crystal, space group, method, result
rhombohedral IrNi₂Sc₄Zn, "R-3m, rhombohedral", r2SCAN, calculated band gap with spin-orbit coupling 0.00 eV
orthorhombic Ba₃Ga₂Ge₂, "Immm, orthorhombic", r2SCAN, formation energy -0.68 eV per atom
tetragonal RuSrY₂, "P4/mmm, tetragonal", r2SCAN, volume 30.2 Å³ per atom
polarite (BiPbPd₂), -, r2SCAN, "electrons per atom (filled shells, Pd 4d) 9.4; band centre from the Fermi level (filled shells, Pd 4d) -2.90 eV; electrons per atom (filled shells, Pb 6s) 1.7; band centre from the Fermi level (filled shells, Pb 6s) -8.33 eV; electrons per atom (filled shells, Pb 6p) 2.3; band centre from the Fermi level (filled shells, Pb 6p) -3.13 eV"
monoclinic C₂KO₆Y, "C2/c, monoclinic", r2SCAN, mean Bader basin volume (K) 19.2 Å³; mean Bader basin volume (Y) 12.1 Å³; mean Bader basin volume (C) 3.1 Å³; mean Bader basin volume (O) 15.4 Å³
Pd7O8, Pm-3, r2SCAN, "electrons per atom (filled shells, Pd 4d) 8.4; band centre from the Fermi level (filled shells, Pd 4d) -3.05 eV; electrons per atom (filled shells, O 2p) 4.9; band centre from the Fermi level (filled shells, O 2p) -4.72 eV"
Y3Ni6Ga2, Im-3m, r2SCAN, "electrons per atom (filled shells, Y 4d) 2.2; band centre from the Fermi level (filled shells, Y 4d) -2.41 eV; electrons per atom (filled shells, Ni 3d) 8.9; band centre from the Fermi level (filled shells, Ni 3d) -1.97 eV; electrons per atom (filled shells, Ga 4s) 1.2; band centre from the Fermi level (filled shells, Ga 4s) -7.32 eV"
tetragonal Rh₅Sc₄Ta, "P4/mmm, tetragonal", r2SCAN, shear modulus 45.2 GPa; Young's modulus 123 GPa; Poisson ratio 0.36; density 8.82 g/cm³; hydrostatic bulk modulus 149 GPa; universal anisotropy index 1.1